With PBEsol, we obtain for cubic ordered K₀.₅Rb₀.₅UO₃ in Fm3̄m (remark: doubtful: the gap is so narrow that the bands may be inverted) a me* of 2.47 m_0.
Calculations on an isolated sheet of trigonal PoSbBr in P3m1 (2 layers) with rVV10 (remark: doubtful: the gap is so narrow that the bands may be inverted) yield a me* of 0.29 m_0.
Calculations on rhombohedral LiAuBr₂ in R3̄m with r²SCAN yield a me* of 0.43 m_0.
Calculations on Sr7CaNi2S12 in R32 with optPBE-vdW yield a me* of 0.67 m_0.